{"formula": "amorphous InGaZnO4", "case": "In atom (bonded to 6 O at 2.11 to 2.29 Å), defect-free, quenched sample 8", "xc": "r²SCAN with semicore states", "remark": "such values missed their lab check, which had only other elements; a learned potential made the glass", "¹¹⁵In quadrupolar coupling constant C_Q [MHz]": -209}